First-principles data

hexagonal PdKCsGe₂ in P6̄m2, (101̄0) biaxial strain, ε = +1% / DFT (PBEsol) (remark: without LO-TO splitting) / highest zone-center phonon frequency 375 cm-1
monoclinic ordered Sn$_{0.25}$Si$_{0.75}$ in Cm, no. 8 / r2SCAN meta-GGA / mean distance from the Sn site to its 4 nearest neighbours 2.578 Å
monoclinic Sr$_2$IrCd intermetallic in Cm, no. 8 / MACE-MPA-0 (machine-learned potential) / formation energy -0.16 eV/atom
hexagonal AsLa$_2$Pd$_2$Si in P$\bar{6}$m2, no. 187 / DFT (PBEsol) / bulk modulus 101 GPa